Calculated properties

GFN1-xTB (tight binding) gives substitutional Ga on the Si site (site 6 of 7) in NbSi7C8 in P3m1, trigonal (4.76% Ga substitution) a DOS near EF (about ±0.4 eV) of 0.245 states/eV per atom.